PET-OMat-S+D3(BJ) (machine-learned potential) predicts that TiO2 (anatase) has a frequency of the lowest Γ-point optical mode (negative values denote imaginary frequencies) of 115.6 cm-1.
DFT-r2SCAN predicts that BeAg2TiS4 (space group I-42m, no. 121) (uniaxially strained by -3% along [100], zero transverse strain) has a frequency of the lowest Γ-point optical mode (negative values denote imaginary frequencies) of 44.07 cm-1.
DFT-PBEsol predicts that ordered MgSe0.4Te0.6 (space group I-4m2, no. 119) (-0.8% [001] uniaxial strain) has a frequency of the lowest Γ-point optical mode (negative values denote imaginary frequencies) of 38.04 cm-1, an average electronic part of the relative permittivity of 5.367, a direction-averaged n(0) of 2.317 and an extraordinary minus ordinary refractive index of 0.002.
PET-OMat-S (machine-learned potential) gives ordered Sc0.8In0.2N (space group I4/m, no. 87) a frequency of the lowest Γ-point optical mode (negative values denote imaginary frequencies) of 165.4 cm-1.